Calculated properties

## SrIrSn2 (space group No. 11)
r²SCAN results
density of states at the Fermi level: 0.49 per eV per atom